DFT results

TiZnNa$_{2}$S$_{4}$ (space group I-4, No. 82), window: 150 450 / hybrid DFT (HSE06) / scattering efficiency of the strongest Raman line between 150 and 450 cm⁻¹ in HSE06: 218.2 10⁻⁹ per cm and steradian / scattering efficiency of all the Raman lines between 150 and 450 cm⁻¹, longitudinal ones aside, in HSE06: 672.1 10⁻⁹ per cm and steradian / share of the strongest Raman line between 150 and 450 cm⁻¹ in the spectrum's area, in HSE06: 28 % / highest vibration at Γ, without the longitudinal shift, in HSE06: 420 cm⁻¹